Simulation summary

formula & symmetry & theory & Fermi-level density of states [per eV per atom] \\
\hline
Al4Ag3 & No. 166 & DFT-r2SCAN & 0.29 \\
Zn4Rh5Ge & No. 123 & DFT-r2SCAN & 0.33 \\
Ga4CaBa & No. 44 & DFT-r2SCAN & 0.16 \\
AuAg2La3 & No. 123 & DFT-r2SCAN & 0.76 \\
Bi4Ag3SrBa2 & No. 115 & r2SCAN+rVV10 & 0.14 \\
LaMg2 & P6/mmm & DFT-r2SCAN & 0.80 \\
Zn2Cu2MgLa & No. 164 & DFT-r2SCAN & 0.65 \\
GaZnAg2 & No. 44 & DFT-r2SCAN & 0.25 \\
Nd2LiSi2 & No. 127 & DFT-r2SCAN & 0.48 \\
Al8Co2Pr & No. 55 & DFT-r2SCAN & 0.36 \\
Sn3Rh2Ba3 & No. 63 & DFT-r2SCAN & 0.67 \\
Ni6YSi6 & No. 117 & DFT-r2SCAN & 0.27 \\